Calculated properties

bare bixbyite In2O3(111), surface In atom (bonded to 5 O, and to N of the adsorbate; 1.0 Å below the adsorbate-free surface's top heavy atom; one of 2 alike) beside intact adsorbed Hf(NMe2)4, coverage 0.56 per nm²
functional: PBEsol ΔSCF on r2SCAN+rVV10 geometries
remark: its lab check passed, but had no case like this
ΔE$_{B}$(In 3d5/2) relative to the substrate line: 0.03 eV